Formula	System	Method	Remark	Result
hydrogen-terminated germanium (111) with one Ge-H bond per top-layer atom	etch step (*Ge)3Ge(OCH3) + H2O(g) → (*Ge)2Ge(OCH3)(OH) + *GeH (H2O breaking the Ge-Ge back bond), A_cell = 1.25 nm²	r2SCAN+rVV10	its k-points omit Γ, so the gap may be too wide	E_HOMO − E_vac of the slab before reaction -4.68 eV; LUMO level of the slab before the etch step (E_vac = 0) -3.19 eV
α-cristobalite SiO2(101) with 4.9 single silanols per nm²	reaction O-B(NMe2)2* + H2O → O-B(NMe2)(OH)* + HNMe2 (co-reactant's ligand exchange; following O-H* + B(NMe2)3 → O-B(NMe2)2* + HNMe2; the grafted B is bonded to one O of the surface), 1.63 nm² cell	r2SCAN+rVV10	-	E_HOMO − E_vac of the slab after the reaction step with any gaseous product removed -5.95 eV; energy of the slab's lowest unoccupied state relative to the vacuum level after reaction and removal of any gas-phase product -0.96 eV; change in slab dipole per cell along the outward normal from before to after the step, once any volatile product has left 0.06 e Å
amorphous Si2N2O with 1.7 × 10¹⁴ NH2/cm², 3.4 × 10¹⁴ OH/cm² and 3.4 × 10¹⁴ NH/cm²	etch step (*NH)(*O)Si(OH)2 + H2O(g) → (*O)Si(OH)3 + *NH2 (H2O breaking the Si-N back bond; once the site has reacted with 1 H2O), surface Si with pre-reaction bonds to O of 1.62, 1.63 and 1.66 Å and to N of 1.71 Å, of which the 1.71 Å one breaks, lateral cell area 1.18 nm²	r2SCAN+rVV10	one patch of a glass that a learned potential made; one site of one small amorphous model; the surface is metastable, as it has a lower form	E_HOMO − E_vac of the slab before reaction -5.32 eV; LUMO level of the slab before the etch step (E_vac = 0) -0.93 eV
β-Si3N4(0001) slab with 6.0 NH2 and 6.0 NH surface sites per nm²	reaction N-SiHCl2* + N → N-SiCl2* + NH (hydrogen abstraction by a radical; following N-H* + SiHCl3 → N-SiHCl2* + HCl; the grafted Si is bonded to one NH of the surface), A_cell = 1.50 nm²	r2SCAN+rVV10	-	E_HOMO − E_vac of the slab after the reaction step with any gaseous product removed -4.91 eV; energy of the slab's lowest unoccupied state relative to the vacuum level after reaction and removal of any gas-phase product -3.06 eV; change in slab dipole per cell along the outward normal from before to after the step, once any volatile product has left -0.06 e Å
bare wurtzite ZnO(10-10)	reaction BCl3 → BCl2* + Cl* (dissociative adsorption), A_cell = 1.34 nm²	r2SCAN+rVV10	-	E_HOMO − E_vac of the slab before the reaction step -5.91 eV; vacuum-aligned lowest empty level of the slab before the surface reaction -4.68 eV; change in the slab's outward dipole per supercell on going from the initial surface to the saddle point -0.24 e Å
Si(111), with one H on each top Si atom	etch step (*Si)GeH2(OH) + H(g) → *Si• + GeH3(OH)(g) (H• breaking the last Ge-Si back bond, from the Ge side), 1.15 nm² cell	r2SCAN+rVV10	its k-points omit Γ, so the gap may be too wide	E_HOMO − E_vac of the slab before reaction -5.33 eV; LUMO level of the slab before the etch step (E_vac = 0) -3.90 eV; vacuum-referenced energy of the slab's highest occupied state after reaction and desorption of any volatile product -5.06 eV
monoclinic HfO2(-111) hydroxylated to 2.3 terminal OH/nm² and 2.3 bridging OH/nm²	reaction O-H* + O-SiH3* → (O)2SiH2* + H2 (later ligand exchange; following O-H* + SiH3(NiPr2) → O-SiH3* + HNiPr2; the grafted Si is bonded to two O of the surface), A_cell = 1.31 nm²	r2SCAN+rVV10	-	E_HOMO − E_vac of the slab before the reaction step -6.79 eV; vacuum-aligned lowest empty level of the slab before the surface reaction -2.40 eV; E_HOMO − E_vac of the slab after the reaction step with any gaseous product removed -7.03 eV; energy of the slab's lowest unoccupied state relative to the vacuum level after reaction and removal of any gas-phase product -2.33 eV
hydroxylated monoclinic ZrO2(-111), with 2.3 terminal OH, 2.3 bridging OH and 2.3 H2O per nm²	reaction O-H* + Si2Cl6 → O-Si(SiCl3)Cl2* + HCl (first ligand exchange; SiCl3 = trichlorosilyl), 1.33 nm² cell	r2SCAN+rVV10	other bonds change too	E_HOMO − E_vac of the slab after the reaction step with any gaseous product removed -6.84 eV; energy of the slab's lowest unoccupied state relative to the vacuum level after reaction and removal of any gas-phase product -2.40 eV; change in slab dipole per cell along the outward normal from before to after the step, once any volatile product has left -0.15 e Å